Calculated properties

clean bixbyite Y<sub>2</sub>O<sub>3</sub>(111) surface, surface Y atom (bonded to 5 O, and to O of the adsorbate; 1.0 Å below the adsorbate-free surface's top heavy atom; one of 3 alike) beside reacted acetic acid (split into C2H3O2 (on Y) and H (on O)), coverage 0.52 × 10¹⁴ cm⁻² by HSE06 ΔSCF on r2SCAN+rVV10 geometries (remark: its lab check passed, but had no case like this; its calibration, in a metal, may not carry over; other products may be lower; less sure for a transition metal in a compound) => core-level Y 3d5/2 binding energy (from the vacuum level of the adsorbate-free surface, calibrated to one measured line) 161.15 eV